Computed values

- Ti2PtNiSi2(010) (space group No. 11), 7.4 Å thick layer: PBEsol work function Φ 4.63 eV
- matlockite-type bismuthyl iodide, Pb_Bi, on 1 of 8 sublattice sites: rev-vdW-DF2 unit-cell parameter a 4.009 Å, lattice constant c 9.434 Å, mean distance between the dopant and its 4 nearest neighbours 2.528 Å, volume change per atom 2.203 %